First-principles data

| crystal | space group | case | theory | result |
|---|---|---|---|---|
| Sc4GaN5 | C2/m | - | DFT (PBEsol) | bulk modulus K 213 GPa |
| monoclinic Mg2Cd2ZnHgTe6 | C2, no. 5 | biaxial ε∥ = +0.5%, (100) plane | DFT-LDA | V/N 32 Å³/atom |